Calculated properties

RPBE//r²SCAN+rVV10 predicts that the reaction Ru(tmm)(CO)3 → Ru(CO)3* + tmm* (Ru(tmm)(CO)3 = tricarbonyl(trimethylenemethane)ruthenium) on OH-terminated disordered RuO<sub>2</sub> layer on Ru(0001) at 3.8 OH/nm², modelling native ruthenium oxide (A = 1.57 nm² per cell) (remark: r2SCAN+rVV10 missed its lab check on barriers; its electronic state is in doubt; one patch of a glass that a learned potential made) has a ΔE<sub>TS</sub> (vs. separated reactants) of 2.97 eV. r2SCAN predicts that an As atom occupying an O lattice site in monoclinic Ga<sub>2</sub>O<sub>3</sub> (at the O site with 3 Ga neighbors (average distance 1.91 Å), spin moment 1 μB in the +2 charge state and 0 μB in the +1 charge state, with the +1 charge state in a metastable structure) (remark: one charge is never the lowest (negative U)) has a mass-weighted structural difference ΔQ = (Σ m<sub>i</sub> ΔR_i²)^½ between charge states +2 and +1 of 2.80 amu^½ Å and a maximum displacement of any atom between the q = +2 and q = +1 geometries of 0.15 Å. RPBE//r²SCAN+rVV10 gives the etch step HCl(g) → Cl (on 1 Hf) + H (on 1 O) (HCl splitting its H-Cl bond, starting over Hf and O) on a-HfO<sub>2</sub> with 6.7 OH/nm² (surface area of 1.19 nm² per cell) (remark: not checked against measurements; one patch of a glass that a learned potential made) an adsorption energy of the reactant in the initial state, negative when bound of -0.03 eV and a reaction energy with the separated reactants as the zero of energy of -0.31 eV. transition-state theory on optB88-vdW//r²SCAN+rVV10 gives the reaction O-H* + MoOCl4 → O-MoOCl3* + HCl at a full inhibitor layer of ethanol (bound by EtOH + OH* → C2H5O* + H2O; 5.4 per nm²) on amorphous Al2O3 with 7.2 OH per nm² (1.11 nm² cell, gas at 10 Pa) (remark: not checked against measurements; an unconfirmed saddle; one patch of a glass that a learned potential made; the slab has a lower form; with estimated vibrations) a common logarithm of the forward reaction rate coefficient (per second, from the adsorbed state) at 400 °C of 9.3. PBEsol on rescaled r²SCAN geometries predicts that a freestanding 1.04 nm (100) film of RuAl (Pm-3m, no. 221) (7 atomic layers thick, Al-terminated top and bottom, current in the [011] direction at 300 K) (remark: not checked against measurements) has a ballistic electrical conductance per unit width with a rigid -0.2 eV shift of the Fermi level of 14.4 G₀/nm, a ballistic electrical conductance per unit width with a rigid -0.1 eV shift of the Fermi level of 13.0 G₀/nm, a ballistic electrical conductance per unit width with a rigid +0.1 eV shift of the Fermi level of 8.62 G₀/nm and a ballistic electrical conductance per unit width with a rigid +0.2 eV shift of the Fermi level of 8.12 G₀/nm. harmonic transition-state theory on RPBE//rev-vdW-DF2 gives the reaction Ir(chd)* → Ir(cyclo[CH2CHCHCHCHCH])* + H* on Ir(211) (chd: 1,3-cyclohexadiene) (remark: the barrier may be far too high, as the path may not begin at the reactant's lowest pose) a log10(k<sub>1</sub>/s⁻¹), forward step, T = 200 °C of 6.4, a log10(k<sub>1</sub>/s⁻¹), forward step, T = 300 °C of 7.6, a log10(k<sub>1</sub>/s⁻¹), forward step, T = 400 °C of 8.4 and a log10 of the backward rate constant in site⁻¹ s⁻¹ at 300 °C and unit coverages of 2.4. r2SCAN predicts that an interstitial Sb in OSG (SiCOH) (a quarter of bridging linkages CH<sub>2</sub>) (charge state q = +2, lowest-energy site per supercell, averaged over supercells) (remark: this method missed its lab check; the glass is a bond-switching model) has a shortest interatomic distance from Sb of 2.15 Å. r²SCAN ΔSCF on r²SCAN+rVV10 geometries predicts that a surface Si atom (bonded to 4 Si; 1.3 Å below the surface's top heavy atom; one of 9 alike) of bare Si(111), with adatoms and rest atoms (2×2) (remark: the real surface's full reconstruction is left out) has a Si 2p3/2 ionization potential (IP, relative to vacuum, aligned to one experimental line) of 104.15 eV, a binding energy offset of the silicon 2p3/2 photoemission peak from the substrate's own peak of 0.07 eV, an initial-state contribution to the Si 2p3/2 core-level shift relative to the substrate peak of 0.27 eV and a Si 2p3/2 core-level shift from the substrate line (final-state part only) of -0.20 eV.